Simulation summary

According to MACE-MPA-0 (machine-learned potential), In₂ScY₂ [P4/mbm] has a bulk modulus B of 54 GPa.
At the r²SCAN level, Cu₃Ti₄ [P6/mmm] shows a bulk modulus B of 137 GPa.
According to r²SCAN, Mg2YSc3Pd6 [I4mm] has a bulk modulus B of 107 GPa.
According to r²SCAN, chalcopyrite zinc germanium arsenide has a bulk modulus B of 71 GPa.
According to rVV10, SbAsTe3 [Pnma] has a bulk modulus B of 29 GPa.
According to PET-MAD-S 1.6 (machine-learned potential), Zr4Ti4Zn4GaSi3 [I222] has a bulk modulus B of 116 GPa.
According to SevenNet-0 (machine-learned potential), VNb₄Ta₂N₇ [P6̄m2] has a bulk modulus B of 326 GPa.
At the MACE-MPA-0 (machine-learned potential) level, ordered In₀.₆Ga₀.₄P₀.₄As₀.₆ [Cm] shows a bulk modulus B of 61 GPa.
At the GGA-PBEsol level, ordered In₀.₂₅Ga₀.₃₇₅Al₀.₃₇₅N [R3m] shows a bulk modulus B of 226 GPa.
According to MACE-MPA-0 (machine-learned potential), Ba4CaTa3O12 [Im-3m] has a bulk modulus B of 130 GPa.
According to MEAM (force field), Co4Ni [Immm] has a bulk modulus B of 201 GPa.
At the GGA-PBEsol level, ordered Mg₀.₅Cd₀.₅S₀.₇₅Se₀.₂₅ [Cm] shows a bulk modulus B of 56 GPa.
At the GGA-PBEsol level, TaTi₈ [I4/mmm] shows a bulk modulus B of 124 GPa.
At the GGA-PBEsol level, Zn₄SSePoTe [I4̄] shows a bulk modulus B of 57 GPa.
At the MACE-MPA-0 (machine-learned potential) level, Ga₆Cu₄Y [P6̄m2] shows a bulk modulus B of 84 GPa.
According to PET-OMat-S (machine-learned potential), CoMo₅Ta₆ [Immm] has a bulk modulus B of 219 GPa.
According to GGA-PBEsol, Bi₃Hg₄Ba₄K₄Sb [P4̄3m] has a bulk modulus B of 25 GPa.
According to PET-OMat-S (machine-learned potential), HgBeS₂ [Pmn2₁] has a bulk modulus B of 65 GPa.
At the GGA-PBEsol level, YLaNa₂TeS₃ [Pm] shows a bulk modulus B of 39 GPa.
According to PET-OMat-S (machine-learned potential), InAgMgS₃ [Cm] has a bulk modulus B of 51 GPa.
At the PET-OMat-S (machine-learned potential) level, Rh4CoGa5 [P4/mmm] shows a bulk modulus B of 172 GPa.
According to r²SCAN, ordered Li₂SiSe₂.₅S₀.₅ [Cm] has a bulk modulus B of 33 GPa.
At the rigid-ion Morse (force field) level, Zr3GeO8 [P-43m] shows a bulk modulus B of 256 GPa.
According to GGA-PBEsol, MgZrN2 [R-3m] has a bulk modulus B of 189 GPa.
According to MACE-MPA-0 (machine-learned potential), MnPt2Ni9 [P-3m1] has a bulk modulus B of 205 GPa.
At the SevenNet-l3i5 (machine-learned potential) level, Ga₄In₃PAs₆ [Cm] shows a bulk modulus B of 55 GPa.
According to MACE-MPA-0 (machine-learned potential), Zn₅Cu₄Rh [P4/mmm] has a bulk modulus B of 121 GPa.
At the GGA-PBEsol level, In₃RhCa₂ [P6₃/mmc] shows a bulk modulus B of 67 GPa.
At the PET-OMAD-S (machine-learned potential) level, ordered Cd₀.₄Hg₀.₄Zn₀.₂S [Cm] shows a bulk modulus B of 62 GPa.
According to r²SCAN, TlCsSe₂ [I4/mcm] has a bulk modulus B of 19 GPa.
At the MACE-MPA-0 (machine-learned potential) level, PdCaP [Pmc2₁] shows a bulk modulus B of 73 GPa.
According to GGA-PBEsol, BaSr2O3 [Immm] has a bulk modulus B of 87 GPa.